{"compound": "Zn3S2Te", "space_group": "P3m1", "system": "(11-20) surface, 7.9 Å film", "method": "HSE06 hybrid DFT", "surface energy γ [J m⁻²]": 0.25}
{"compound": "ZrSb", "space_group": "#63", "method": "DFT (PBEsol)", "ΔHf [eV per atom]": -0.78}
{"compound": "AlSeO4F", "space_group": "P-1", "system": "neutral F interstitial, 28-atom cell", "method": "HSE06 hybrid DFT", "largest displacement magnitude among host-lattice atoms [Å]": 0.635}
{"compound": "Na2Li2NpO5 (010)", "space_group": "#8", "system": "thickness t = 9.0 Å", "method": "HSE06 hybrid DFT", "electron affinity (EA) [eV]": 1.73}
{"compound": "Hf2ZrS2Se4", "space_group": "#12", "system": "ultrathin sheet, 1-layer-thick film", "method": "r²SCAN+D3(BJ)", "cleavage energy Ecl [J m⁻²]": 0.33}
{"compound": "ZnInAsSe", "space_group": "R3m", "system": "(11-20) surface, 8.3 Å film", "method": "PET-MAD-S 1.6+D3(BJ) (machine-learned potential)", "surface energy γ [J m⁻²]": 0.60}
{"compound": "MgAgZn2", "space_group": "#119", "method": "HISS", "computed electronic band gap [eV]": 0.00}
{"compound": "CaCuO2", "space_group": "P4/mmm", "system": "Te substituting for Ca, 1 in 8", "method": "OFR2", "average DOS within approximately ±0.4 eV of the Fermi level [states/eV per atom]": 0.161}